First-principles data

Crystal, Case, Functional, Remark, Result
In_Mo defect in a free-standing 2H-MoS₂ monolayer, -, r2SCAN+rVV10, such values missed their lab check, (-/2-) charge transition level above the VBM 2.03 eV; (-/2-) charge transition level below the CBM -0.27 eV; absolute (-1/-2) transition level (vacuum level = 0) -4.13 eV
one excess Rh atom in hydrogenated a-SiCN at 39 at.% H, mean over cells' lowest sites, PBEsol on r2SCAN geometries, not checked against measurements; the glass is a bond-switching model; inside a band, (3+/+) charge transition level above the VBM -0.60 eV
m-ZrO₂, "Li dopant on a Zr site (Li_Zr), in its lowest form at each charge", DFT (r2SCAN), not checked against measurements, (-/3-) charge transition level above the VBM 0.89 eV; pressure coefficient of the (-1/-3) transition level relative to the valence band maximum 10 meV/GPa; pressure derivative of the (-1/-3) level depth below the conduction-band minimum -9 meV/GPa
rutile SnO₂, Co dopant on a Sn site (Co_Sn), hybrid DFT (HSE06), less sure for a partly filled d or f shell; a charge may not be stable; the host's gap may be too narrow; this method missed its lab check, (-/2-) charge transition level above the VBM 2.84 eV; (-/2-) charge transition level below the CBM 0.02 eV